Calculations on interstitial F at the Σ5 (310)[001] symmetric tilt grain boundary in fluorite CoSi2 (1.12 solute atoms per nm²) with RPBE (remark: not checked against measurements; a lower structure may exist) yield a segregation energy from the same sort of site in bulk CoSi2 (negative if bound) (most stable site) of -1.36 eV.